Computed values

Pd₈AuSn₂ (#71), (001) surface, 12.0 Å thick
functional: r2SCAN meta-GGA
work function: 4.79 eV

Hf₅C₄N (#12)
functional: HISS
density of states within about 0.2 eV of the Fermi level: 0.112 states/eV per atom